Simulation summary

formula, case, method, remark, ionization potential [eV]
ZrSSe, atomically thin sheet, HSE06@PBE, -, 6.34
ordered In₀.₅Ga₀.₅Se, atomically thin sheet, PBE+D3(BJ), doubtful, 6.04
Sn2SSe, sheet, PBEsol, doubtful, 4.25
tin selenide, "atomically thin sheet, ε_biax = +1% in plane", HSE06@PBE, -, 4.76
Hf₂TiSnS₈, "atomically thin sheet, ε_biax = +1.6% in plane", PBE, -, 6.40
CdPbO₂, "atomically thin sheet, ε_biax = -2% in plane", PBEsol, doubtful, 4.03
ordered MoSe₁.₅Te₀.₅, atomically thin sheet, LDA, doubtful, 5.67
Sb2S3, sheet, PBEsol, -, 5.82
In₃Se₂S, atomically thin sheet, PBEsol, -, 6.06
GeSnS2Se2, "sheet, +2.4% biaxial strain in its plane", PBE, -, 6.08
In₆TeS₅, "atomically thin sheet, uniaxial strain εxx = -1.5%, x ∥ shortest lattice vector", HSE06@PBE, doubtful, 6.82
GeTaVS₆, "atomically thin sheet, uniaxial ΔL/L0 = +3% along the in-plane direction orthogonal to a shortest lattice vector", PBEsol, -, 5.60